First-principles data

Crystal, Symmetry, Functional, Result
Pt₂MgSc, Fm3̄m, r2SCAN, magnetization M 0.00 μB/atom
PdIrLu₂, I4/mmm, r2SCAN, crystallographic density D_x 14.07 g cm⁻³; energy relative to competing phases 10 meV per atom; cohesive energy E_c 5.99 eV atom⁻¹; DOS at the Fermi level 0.37 per eV per atom